Calculated properties

Q: What does r²SCAN give for intermetallic CaPt2Ga2 (I4/mmm, #139)?
A: The calculated band-gap energy is 0.00 eV.

Q: What does isotropic Eliashberg theory in PBEsol give for La2NCl (R-3m, #166)?
A: The isotropic Eliashberg Tc is 0.0 K.

Task: estimate the r²SCAN result for the yttrium tin bromide YSnBr (P4/nmm, #129).
Answer: net magnetic moment μ 0.00 μB per atom

Task: estimate the r²SCAN result for Sc2AsS (R-3m, #166).
Answer: volume per atom 19.2 Å³/atom

Q: What does r2SCAN's bands fitted to HSE06's (with spin-orbit coupling) give for the molybdenum selenide MoSe2 (P-6m2, #187) (temperature: 300, bands: hse06, doping: 19)?
A: The bandgap of the input band structure (HSE06 with spin-orbit coupling, negative if the bands overlap) is 1.57 eV.

Task: estimate the r²SCAN result for SrAlSiN3 (Cc, #9).
Answer: net magnetic moment μ 0.00 μB per atom

Q: What does r²SCAN give for the actinium nickel antimonide AcNiSb (P6_3/mmc, #194)?
A: The density is 8.77 g/cm³, the signed distance to the hull of all other phases (positive above) is 101 meV per atom, the cohesive energy Ec is 4.48 eV atom⁻¹ and the Fermi-level density of states is 0.34 per eV per atom.

Q: What does r²SCAN give for BaPtSn3 (I4mm)?
A: The hyperbolic window width ΔE is 0.00 eV, the chroma √(a*² + b*²) is 1, the lightness in CIE L*a*b* colour space is 79, the red–green coordinate a* is -1, the b* is 1 and the lowest principal plasma energy is 3.73 eV.